Simulation summary

formula; space group; system; theory; calculated electronic band gap [eV]
trigonal Al5BN6; P3m1, #156; external pressure of 10 GPa; PBEsol; 4.52